Simulation summary

According to HSE06@PBE, cubic sodium thioantimonate (001) (17.8 Å film) has a theoretical smallest direct gap of 3.102 eV.
At the DFT-PBEsol level, BeS3SeZn3 [R3m, no. 160] shows a theoretical smallest direct gap of 1.830 eV.
At the DFT (LDA) level, SbScSe2Te [R3m, no. 160] (remark: without LO-TO splitting) shows a highest zone-center phonon of 258 cm⁻¹.
According to PET-OMAD-S (machine-learned potential), a Pb_Sn center in Au5Sn intermetallic [R32, no. 155] (1 in 4) has a substitution energy of 0.61 eV.
According to PBE+D3(BJ), an I_Te center (next to 3 Bi) in BiSbSeTe2 [R3m, no. 160] (under +1.5% of biaxial strain in the (0001) plane, 25% I) has a theoretical gap between filled and empty levels of 0.000 eV.
According to DFT-PBEsol, the (001) face of molybdenum cobalt boride MoCo2B4 [Immm, no. 71] (12.4 Å film) has a mean distance to the nearest neighbour of 1.921 Å, a distance between the film's outermost nuclei of 10.58 Å and a shortest distance between two atoms of 1.780 Å.
According to DFT (LDA), C2NbSi (10-10) [P63mc, no. 186] (13.7 Å film) has a mean distance to the nearest neighbour of 1.911 Å, a distance between the film's outermost nuclei of 13.29 Å and a shortest distance between two atoms of 1.797 Å.
At the revTPSS level, ordered Ta0.5Nb0.5P2 (010) [Cm, no. 8] (6.5 Å film) shows a work function of 4.47 eV.
At the DFT (LDA) level, tellurium [Pm-3m, no. 221] shows a density of states within about 0.2 eV of the Fermi level of 0.527 states/eV per atom and a mean Fermi velocity of 16.50 10⁵ m/s.
At the DFT-r2SCAN level, In3NP2 (11-20) [P3m1, no. 156] (7.9 Å film) shows a surface energy of 0.55 J/m².
At the DFT-PBEsol level, the (11-20) face of titanium molybdenum nitride TiMoN2 [P-6m2, no. 187] (4.3 Å film) shows a surface energy of 2.50 J/m².
According to SevenNet-0+D3(BJ) (machine-learned potential), a neutral V_Mo center (site 2 of 4) in ordered MoS1.25Se0.75 [P3m1, no. 156] (36-atom cell, from the pure elements) has a formation energy of 3.61 eV.